{"formula": "elementary step CH3CH(CH3)OH* → CH3CH(CH3)O* + H* on CH2CHCH2-covered Mo(110) with 2.7 preadsorbed CH2CHCH2 per nm²", "case": "1.12 nm² of surface per periodic cell", "xc": "harmonic transition-state theory on rev-vdW-DF2", "remark": "this method missed its lab check on clean surfaces' barriers; the barrier may be too high, as the path starts above the reactants' lowest state; may be too fast, as any rise to the separated fragments isn't counted", "log10 of the forward rate constant in s⁻¹ at 200 °C": 9.4, "log10 of the forward rate constant in s⁻¹ at 300 °C": 10.0, "log10 of the forward rate constant in s⁻¹ at 400 °C": 10.5}
{"formula": "chlorine incorporated in place of oxygen in an amorphous oxide of In, Ga and Zn in the atomic ratio 1:1:4", "case": "O site with bonds to Zn (1.91, 1.92 Å) and In (2.08 Å) before defect formation, ε_F at the CBM, μ = ½E(Cl2) and ½E(O2)", "xc": "HISS", "remark": "a learned potential made the glass; not checked against measurements; one site in one model; includes a lasting rearrangement of the glass", "E_form, charge state +1 [eV]": 0.78}
{"formula": "silicon-I", "case": "Te_Si-V_Si, charge 0, spin 1, about C3v symmetry, nucleus: Si with 3 Si at 2.35 to 2.37 Å, with the most spin, mean of 3 alike", "xc": "r2SCAN on HSE06 geometries", "remark": "the ground state is unsure; the isotropic part lacks core polarization", "isotropic hyperfine interaction with the ²⁹Si nucleus [MHz]": -206, "axial component b of the ²⁹Si hyperfine tensor (A∥ = a + 2b) [MHz]": -17.7}
{"formula": "bare (010) surface of NiSi (space group Pnma, b < a and b < c)", "case": "Hf atom (bonded to 4 N, and to Si and Ni of the surface) of intact adsorbed Hf(NMe2)4, at a coverage of 0.44/nm²", "xc": "r2SCAN ΔSCF on r2SCAN+rVV10 geometries", "remark": "its lab check passed, but had no case like this; the thin slab distorts; the surface is metastable, as it has a lower form; partly dissociated, with a bond stretched by over 18%; its calibration, in a metal, may not carry over; less sure for a transition metal in a compound", "Hf 4f7/2 core-level binding energy (CLBE, Fermi-level reference, aligned to one measured peak) [eV]": 15.91}
{"formula": "(111) face of bare gold", "case": "ordered monolayer of the carboxylic acid C11H5F17O2 (R-COOH → RCOO* + ½ H2, R = 1H,1H,2H,2H-perfluorodecyl), 3.43 molecules/nm², 1 per cell", "xc": "rev-vdW-DF2", "remark": "this kind of calculation missed its lab check; such changes were mostly too negative; without the herringbone reconstruction", "work function change upon coating [eV]": 1.04}
{"formula": "the fcc Ag(111) / bcc W(110) junction", "case": "listed from the bottom up, matched at 14:15 surface cells, strained by up to 1.6%, close-packed rows parallel", "xc": "GGA-PBEsol", "remark": "the same calculation in r2SCAN missed its lab check; an idealized interface", "work of adhesion between the lower Ag and the upper W [J/m^2]": 2.98}
{"formula": "hydroxylated m-ZrO2(-111) surface bearing 2.3 terminal and 2.3 bridging OH plus 2.3 H2O per nm²", "case": "reaction O-H* + ZnEt2 → O-ZnEt* + C2H6 (first ligand exchange), cell cross-section 1.33 nm² parallel to the surface", "xc": "transition-state theory on HSE06-D3(BJ)//r2SCAN+rVV10", "remark": "r2SCAN+rVV10 missed its lab check on barriers; other bonds change too", "log10 of the surface reaction rate constant in s⁻¹, starting from the adsorbed state, at 100 °C": 7.4, "log10 of the surface reaction rate constant in s⁻¹, starting from the adsorbed state, at 200 °C": 8.7, "log10 of the surface reaction rate constant in s⁻¹, starting from the adsorbed state, at 300 °C": 9.5, "log10 of the surface reaction rate constant in s⁻¹, starting from the adsorbed state, at 400 °C": 10.1}
{"formula": "Ta-site Re in amorphous TaC", "case": "averaged over sites", "xc": "RPBE on r2SCAN geometries", "remark": "not checked against measurements; a learned potential made the glass; sites were chosen for an easy hop of the host's atom", "impurity–vacancy binding energy with a neighboring V_Ta (positive values mean attraction) [eV]": -0.20}
{"formula": "cubic CdS (cadmium sulfide)", "sg": "F-43m", "case": "(111) facet, step-cut slab, t = 20.4 Å, 2D cell parameters 8.31 Å, 8.31 Å and 60°, on one side, S at 0.08 Å inward of the atom nearest the vacuum", "xc": "r²SCAN", "remark": "may depend on the slab's thickness", "Bader effective charge Q [e]": -0.81, "minimum S-Cd distance [Å]": 2.444}
{"formula": "single As vacancy near where HfO2 meets the Ga-terminated (001) face of GaAs", "case": "7.6 Å into the GaAs from interface 1, the upper cation-terminated (001) face of GaAs against HfO2, at a site bonded to 4 Ga, Fermi level at the VBM of GaAs, against grey As", "xc": "r²SCAN", "remark": "one site in one model; the defect moves or rebonds away from this site; not checked against measurements", "E_form(q = -3) [eV]": 5.58}
{"formula": "gaseous Mo(PhEt)(CO)", "case": "name: carbonyl(ethylbenzene)molybdenum", "xc": "G0W0@ωB97X-D3(BJ)//ωB97X-D3(BJ)", "remark": "not checked against measurements", "ionisation energy of occupied level 13, counted from the highest, degenerate levels grouped [eV]": 14.4, "ionisation energy of occupied level 14, counted from the highest, degenerate levels grouped [eV]": 14.7, "ionisation energy of occupied level 15, counted from the highest, degenerate levels grouped [eV]": 15.0, "ionisation energy of occupied level 16, counted from the highest, degenerate levels grouped [eV]": 15.7, "ionisation energy of occupied level 17, counted from the highest, degenerate levels grouped [eV]": 17.1, "ionisation energy of occupied level 18, counted from the highest, degenerate levels grouped [eV]": 17.5}
{"formula": "aqueous Si-Ge scission with HF2⁻ as the etching species (Si(SiH3)2(OH)-GeH3 cluster for SiGe)", "case": "1 M etchant, 3 more waters treated explicitly, associative channel", "xc": "r2SCAN-D4/SMD//B3LYP-D4", "remark": "this method missed its lab check; ωB97M-V's barriers for Ge and SiGe are far above those from measured etch rates", "ΔG‡ at 25 °C (maximum rise in G from the reactants or any prior minimum) [kJ/mol]": 43.1, "log10 of the Eyring rate constant per bond (s⁻¹) at 25 °C and 1 M etchant": 5.2}
{"formula": "H atom in an interstitial position near the boundary between nitrided SiO2 and 4H-SiC polar faces", "case": "0.3 Å into the a-SiO2 film from interface 2 (C-polar 4H-SiC(000-1) in contact with nitrided SiO2), 1-fold N-coordinated at charge +1, 1-fold C-coordinated at charge -1", "xc": "HSE", "remark": "one site in one model; a metastable level; includes a wider rearrangement of the stack; its rebonding leaves an atom further out short of a bond; this method missed its lab check", "0/-1 trap level above the valence band edge of amorphous SiO2 [eV]": 3.77, "CTL (0/-1) depth below the a-SiO2 CBM [eV]": 3.71}
{"formula": "amorphous Ga-Zn oxide (Ga:Zn = 1:1)", "case": "Ga atom (neighbours O at 1.81, 1.83 and 1.94 Å; H at 1.61 Å; nearest metal Ga at 3.05 Å; 1.61 Å from the defect) at an O vacancy holding two H (charge 0; as two H on metals; the missing O was bonded to 1 Ga and 2 Zn; nearest metals Ga at 1.8 Å, Zn at 2.0 Å, Zn at 2.1 Å, Zn at 2.8 Å and Zn at 3.7 Å)", "xc": "LAK on r2SCAN geometries", "remark": "such values missed their lab check; a learned potential made the glass", "⁷¹Ga quadrupolar coupling constant C_Q [MHz]": 17.4, "η (EFG)": 0.20}
{"formula": "a-Al2O3/a-SiO2 stack", "case": "O atom (bonded to 1 Si at 1.70 Å and 2 Al at 1.85 to 1.94 Å; 4.7 Å from the defect's centre; 0.8 Å into the amorphous Al2O3 from the interface) at an O vacancy (charge +2; 2.6 Å into the amorphous Al2O3 from the interface) in a stack", "xc": "r2SCAN ΔSCF on HSE06 geometries", "remark": "atoms' shifts narrowly missed their lab check; one small model of the interface", "O 1s core-level shift with respect to the mean binding energy in the interior of a-Al2O3 without the defect [eV]": 2.37}
{"formula": "wurtzite AlN", "sg": "P63mc", "case": "Zn on Al's site next to interstitial H, charge -1, spin 1/2, about Cs symmetry, nucleus: Zn with 4 N at 2.01 to 2.04 Å, part of the defect, 2.37 Å from the atom with the most spin", "xc": "HSE", "remark": "this charge is never the stable one", "⁶⁷Zn electric quadrupole coupling e²qQ/h [MHz]": -3.33, "quadrupole asymmetry parameter": 0.02, "N↑ − N↓ in the atom's Voronoi cell [electrons]": 0.000, "spin-up minus spin-down s occupation in the atom's PAW sphere [electrons]": 0.001, "p contribution to the site's PAW-sphere spin magnetisation [electrons]": -0.001}
{"formula": "Si2N2O", "sg": "Cmc21", "case": "P on Si's site, net spin 1 μB at charge 0 and 0 μB at charge -1", "xc": "DD-r2SCAN", "remark": "one charge is never the lowest (negative U); it has rearranged away from the named sites; such values missed their lab check", "reorganization energy in charge state 0, from the optimized geometry of charge state -1 [eV]": 2.67, "reorganization energy in charge state -1, from the optimized geometry of charge state 0 [eV]": 2.76}
{"formula": "[Mo(H2O)6]³⁺(aq) + C2H3O2⁻(aq) ⇌ [Mo(C2H3O2)(H2O)5]²⁺(aq) + H2O", "case": "ligand, in any protonation state: acetate", "xc": "ωB97M-V/SMD//B3LYP-D4 with no outer waters", "remark": "this method missed its lab check; the method's mean absolute error on like measurements is 9.3 log units", "log₁₀ K_bind (25 °C)": 13.6, "Δ_rG⦵(25 °C) [kJ/mol]": -77.8}
{"formula": "CH3-covered Al-terminated NiAl(100)", "case": "1.0 nm² of surface per periodic cell", "xc": "r2SCAN+rVV10//rev-vdW-DF2", "remark": "not checked against measurements", "E_ads per adsorbate at 11.0 nm⁻² (average, negative = bound) [eV]": -2.01}
{"formula": "amorphous indium zinc oxide with an atomic In:Zn ratio of 1:2", "case": "O atom (bonded to 1 In and 3 Zn; 3.18 Å from the defect) (the lower in shift of 2 such) at an O vacancy holding one H (charge -1; as H on metal; the missing O was bonded to 3 In and 2 Zn; nearest metals In at 1.8 Å, Zn at 2.1 Å, In at 2.3 Å, In at 2.8 Å and Zn at 2.9 Å)", "xc": "r²SCAN", "remark": "not checked against measurements; a learned potential made the glass; it may ionize in a larger cell; metals trap two of the electrons, and in HSE06 such forms are almost never as stable as charge +1; without the cell's charged background, about 0.2 eV higher per unit of positive charge; with the core hole its sign may differ", "initial-state O 1s core-level binding energy shift relative to the O average in the defect-free film [eV]": 0.19, "O 1s BE shift (initial state only, same atom, defective minus pristine) [eV]": 0.12}
{"formula": "amorphous gallium zinc oxide with an atomic Ga:Zn ratio of 1:5", "case": "O atom (bonded to 2 Ga and 2 Zn; 2.97 Å from the defect) at an O vacancy (charge 0; the missing O was bonded to 2 Ga and 1 Zn; nearest metals Ga at 1.5 Å, Ga at 1.5 Å, Zn at 2.1 Å, Zn at 3.0 Å and Zn at 3.4 Å)", "xc": "LAK on r2SCAN geometries", "remark": "such values missed their lab check; a learned potential made the glass; the sign means little, as η is near 1", "oxygen-17 quadrupolar coupling C_Q [MHz]": -2.61}
{"formula": "Si-rich hydrogenated amorphous silicon nitride (a-SiN:H, 13 at.% H, Si52N56H16 supercell)", "case": "reaction Si-H + H2 → Si-H + H2 of one molecule with one Si-H bond, cleavage of one 1.48 Å bond chosen for a low-lying product, between an attacked Si bonded to 2 H and 2 N and a leaving H bonded to 1 Si", "xc": "PBE0-D3(BJ) on r2SCAN+rVV10 geometries", "remark": "barely checked against measurements; the glass is a bond-switching model; other bonds change too; probably about 0.2 eV too low, to judge by coupled cluster on molecules", "saddle-point energy (isolated molecule + pristine glass taken as zero) [eV]": 2.45, "activation energy E_a from the lowest-energy pre-reaction state at the bond [eV]": 2.51}
{"formula": "cubic MgAl2O4 (magnesium aluminate)", "sg": "Fd-3m", "case": "(311) facet, spinel-type slab (14.6 Å, 1×1 cell, relaxed), cut sharing one atomic plane between the two halves, O outermost on both sides, O atom 0.92 Å deeper than the outermost atom on one face", "xc": "r²SCAN", "remark": "may depend on the slab's thickness", "out-of-plane displacement Δz from the bulk site (positive outward) [Å]": 0.09, "lateral displacement relative to the bulk-terminated position [Å]": 0.26, "Bader effective charge Q [e]": -1.65, "minimum O-Al distance [Å]": 1.821}
{"formula": "isolated Al adatom at an Zn-alloyed B-type step edge on Al(111) (Zn in alternate edge sites)", "xc": "transition-state theory on RPBE with r2SCAN+rVV10's prefactor", "remark": "the same calculation in r2SCAN+rVV10 missed its lab check on barriers; the adatom is metastable, as it's lower once it enters or rearranges the surface; the added element's arrangement is assumed; only a scale, as the barrier is under 3 kT", "intralayer hop rate per path on the terrace, 25 °C [s⁻¹]": 2.4e+12, "intralayer hop rate per path on the terrace, 100 °C [s⁻¹]": 2.6e+12, "intralayer hop rate per path on the terrace, 250 °C [s⁻¹]": 2.8e+12, "intralayer hop rate per path on the terrace, 400 °C [s⁻¹]": 2.9e+12}
{"formula": "4H-SiC(000-1) surface with each topmost C atom capped by one H atom", "case": "surface Si atom (bonded to 3 C, and to O of the adsorbate; 0.5 Å below the adsorbate-free surface's top heavy atom) beside adsorbed atomic O, at a coverage of 1.02/nm²", "xc": "r2SCAN on r2SCAN+rVV10 geometries", "remark": "at best metastable, as a reacted form is lower; a bond of the surface opens", "Bader atomic charge q(Si) in the electronic ground state [e]": 2.86, "Q_Bader of Si (final state, incl. core-hole charge) [e]": 2.12}
{"formula": "glassy La2O3", "case": "reaction La-O + HBr → La-Br + H-O of one molecule with one La-O bond, for one 2.53 Å bond chosen for a low-energy transition state, attacked La bonded to 6 O, leaving O bonded to 4 La at 98°, 106° and 139° to that bond", "xc": "PBE0-D3(BJ) on r2SCAN+rVV10 geometries", "remark": "a learned potential made the glass", "calculated zone-center band gap of the bare supercell before adding the molecule [eV]": 5.51}
{"formula": "monoclinic (P21/c) Hf0.5Zr0.5O2 with Si on 3.12% of the cation sites and Ce on 3.12% of the cation sites", "case": "stress-free, one quasi-random Hf15Zr15SiCeO64 cell", "xc": "GGA-PBEsol", "remark": "not checked against measurements", "shortest pseudocubic lattice parameter [Å]": 5.139, "intermediate pseudocubic lattice parameter [Å]": 5.171, "longest pseudocubic lattice parameter [Å]": 5.326}
{"formula": "a-InGaZnO (In:Ga:Zn = 3:1:2)", "case": "O atom (bonded to 3 In and 1 Zn; 3.31 Å from the defect) at an O vacancy with one H 2.3 Å away (charge -1; as H on metal; the missing O was bonded to 3 In and 1 Ga; the metals nearest to the vacant site are Ga at 1.8 Å, In at 2.1 Å, In at 2.3 Å, In at 2.7 Å and Zn at 3.0 Å)", "xc": "r²SCAN", "remark": "such values missed their lab check; a learned potential made the glass; the structure isn't a minimum in HSE06; it may ionize in a larger cell; metals trap two of the electrons, and in HSE06 such forms are almost never as stable as charge +1", "oxygen-17 quadrupolar coupling C_Q [MHz]": 2.78, "η (EFG)": 0.60}
{"formula": "hydroxylated m-HfO2(-111) slab with 2.3 singly coordinated and 2.3 bridge-bonded OH groups per nm² of surface", "case": "surface O atom (bonded to 2 H and Hf; donating an H bond to Cl; 0.1 Å above the adsorbate-free surface's top heavy atom) beside reacted GeCl4 (split into Cl3Ge (on Hf and O) and Cl (on Hf)), at a coverage of 0.76/nm²", "xc": "r2SCAN+rVV10", "remark": "other products may be lower", "minimum bond distance r_min(O–H) [Å]": 0.96, "longest O-H bond distance [Å]": 1.01, "d_O-Hf [Å]": 2.22, "donated H-bond length (H···Cl) [Å]": 1.95}
{"formula": "wurtzite gallium nitride", "case": "Li_Ga-V_N, charge 0, spin 1/2, about Cs symmetry, nucleus: Ga with 4 N at 1.93 to 1.98 Å, 3.09 Å from the atom with the most spin, mean of 2 alike", "xc": "HSE", "remark": "this charge is never the stable one", "⁶⁹Ga quadrupole coupling constant [MHz]": 10.6, "quadrupole asymmetry parameter": 0.57, "N↑ − N↓ in the atom's Voronoi cell [electrons]": 0.005, "spin-up minus spin-down s occupation in the atom's PAW sphere [electrons]": 0.002, "p contribution to the site's PAW-sphere spin magnetisation [electrons]": 0.003, "d-orbital spin population in the atom's PAW sphere [electrons]": 0.001}
{"formula": "aqueous-phase Si–H scission by NH2O⁻ in the SiH2(SiH3)-H cluster model of Si", "case": "1 M etchant, 3 more waters treated explicitly, associative channel", "xc": "LC-ωPBE-D3(BJ)/SMD//B3LYP-D4", "remark": "this method missed its lab check", "Gibbs free energy of the reactant complex relative to the separated reactants at 25 °C [kJ/mol]": 24.6, "Gibbs free energy of the first transition state (Si-O bond formation) relative to the separated reactants at 25 °C [kJ/mol]": 33.2, "Gibbs free energy of the intermediate (adduct) relative to the separated reactants at 25 °C [kJ/mol]": 12.6, "ΔG(TS2, Si–H cleavage + H transfer) vs. separated reactants at 25 °C [kJ/mol]": 70.9, "relative free energy of the product complex (PC) at 25 °C, with the sum of the isolated reactants set to zero [kJ/mol]": -48.1}
{"formula": "O occupying an interstitial site under the (131) surface of TiSi2 in the C54 structure with mixed Si/Ti termination", "case": "axes a < b < c, the most weakly bound atom of an adsorbed layer of 9.5 O atoms/nm² (7 per cell), with the others left on the surface, most stable site up to 2.15 Å deep", "xc": "RPBE on rescaled rev-vdW-DF2 geometries", "remark": "the same calculation in rev-vdW-DF2 missed its lab check on pure metals", "ΔE relative to on-surface O [eV]": 0.47}